A pair made of a Zr dopant on an Al site and a Zn dopant on an Al site in w-aluminium nitride (minimum-energy configuration at every charge state) was studied in HSE06 (remark: not checked against measurements), where its V_rel (q = -1, EF = VBM) equals 13.3 Å³, its trace of the relaxation volume tensor for q = -1, EF at the CBM equals 6.3 Å³, its strain derivative of the defect formation energy, dE_f/dε, for biaxial tension in the (001) plane, q = -1, EF at the VBM equals -471 meV/%, its strain sensitivity of the defect formation energy under [100] uniaxial tensile stress, signed minimum over orientations (q = -1, Fermi level at VBM) equals -173 meV/% and its maximum strain derivative of the defect formation energy over orientations, uniaxial tension along [100], charge state -1, Fermi level at the VBM equals -156 meV/%.
F trapped at a vacancy of Ta in Ta4N5 in I4/m (F next to 2 Ta and 3 N) was studied in r²SCAN (remark: rough, from a coarse k-mesh), where its defect relaxation volume equals 5.5 Å³.